- the gas-phase dissociative ionization e⁻ + C2N2 → CN⁺ + CN + 2 e⁻, parent molecule: cyanogen: CCSD(T)//ωB97X-D3(BJ) thermochemical threshold energy at 0 K 19.83 eV
- adsorbed F atom on NiSi(111) with mixed Ni–Si termination: r2SCAN+rVV10//rev-vdW-DF2 (remark: the same calculation in rev-vdW-DF2 missed its lab check) adsorption energy (negative if bound) -5.63 eV, formation energy (against HF(g) and H2(g)) -1.96 eV
- reduced-density amorphous InGaZnO4 (ρ = 4.75 g cm⁻³), O atom (bonded to 3 In and 1 Ga; 3.04 Å from the defect) at an O vacancy holding one H (charge -1; as H on metal; the missing O was bonded to 1 In, 1 Ga and 1 Zn; nearest metals In at 1.7 Å, Zn at 1.8 Å, Ga at 2.3 Å, In at 3.7 Å and In at 4.2 Å): LAK on r2SCAN geometries (remark: such values missed their lab check; a learned potential made the glass; metals trap two of the electrons, and in HSE06 such forms are almost never as stable as charge +1) quadrupole coupling C_Q of ¹⁷O -2.55 MHz
- clean Ru(0001), (benzene)(1,3-cyclohexadiene)ruthenium adsorbed on a full inhibitor layer of acetylacetone (enol) (bound by Hacac → C5H7O2* + ½ H2; 2.5 per nm²), less one molecule per cell,, in-plane cell area 1.57 nm²: optB88-vdW//r2SCAN+rVV10 (remark: not checked against measurements) molecular adsorption energy (negative if bound) -0.99 eV
- gas-phase reaction Se(OtBu)2 → Se(OtBu) + OtBu: a collision-limit estimate on PBE0-D3(BJ) (remark: not checked against measurements) log10 of an upper bound on the high-pressure rate constant in s⁻¹ (200 °C) -5.4, log10 of an upper bound on the high-pressure rate constant in s⁻¹ (300 °C) -0.8, log10 of an upper bound on the high-pressure rate constant in s⁻¹ (400 °C) 2.3
- α-cristobalite SiO2(101) with 4.9 single silanols per nm², reaction Ru(chd)(CO)3 → Ru(chd)(CO)2* + CO (neutral ligand's displacement; chd = 1,3-cyclohexadiene), 1.63 nm² cell: r2SCAN+rVV10 (remark: not checked against measurements) activation barrier (from the adsorbed state) 1.54 eV, transition-state energy (relative to the separated reactants) 0.89 eV, reverse barrier (from the adsorbed products) 0.15 eV, overall barrier (largest rise from any state to a later one, desorption included) 1.57 eV
- bare GaN(10-10), Cl atom (in Cl3Hf; bonded to Hf) of the adsorbed product of the step HfCl4 → HfCl3* + Cl*, coverage 1.01 per nm²: HSE06 ΔSCF on r2SCAN+rVV10 geometries (remark: not checked against measurements; the product may have lower forms) core-level Cl 2p3/2 binding-energy shift (relative to Cl bonded to Hf in gaseous HfCl4) -1.88 eV
- reaction Al(N(CH3)2)3Cl* → Al(N(CH3)2)2Cl* + N(CH3)2* on Al-terminated θ-CuAl2(001): optB88-vdW//rev-vdW-DF2 (remark: the same calculation in rev-vdW-DF2 missed its lab check) activation barrier from the adsorbed reactant 0.55 eV
- abstraction reaction SiF4 + H → SiF3 + HF in the gas phase: ωB97M-V//ωB97X-D3(BJ) (remark: this method missed its lab check on activation energies) activation enthalpy at 298 K (from separated reactants, doublet path) 180.6 kJ/mol
- isolated system of one neutral sulfur atom and one neutral niobium atom, spin-polarized (unrestricted), lowest state found: scalar-relativistic r2SCAN net number of unpaired spins (0.2 Å apart) 1, net number of unpaired spins (0.25 Å apart) 3, net number of unpaired spins (0.3 Å apart) 3, net number of unpaired spins (0.35 Å apart) 3, net number of unpaired spins (0.4 Å apart) 1, net number of unpaired spins (0.45 Å apart) 1
- the gas-phase reaction Mg(NMe2)2 → MgH(NMe2) + MeN=CH2: ωB97M-V//PBE0-D3(BJ) (remark: not checked against measurements) reaction enthalpy at 298 K 127.6 kJ/mol, Gibbs energy of reaction at 298 K and 1 bar 78 kJ/mol, Gibbs energy of reaction at 500 K and 1 bar 41 kJ/mol, Gibbs energy of reaction at 700 K and 1 bar 5 kJ/mol
- CHCHCHCHCH* ⟶ CHCHCCHCH* + H* at the Ni-terminated (100) facet of δ-phase Ni2Si (lattice constants b < a < c): optB88-vdW//rev-vdW-DF2 (remark: not checked against measurements) reaction energy (each species adsorbed separately) 0.10 eV